Calculated properties

DFT-r2SCAN run on Hf3Al4C6 (R-3m, rhombohedral) finished: magnetic moment per atom = 0.00 μB/atom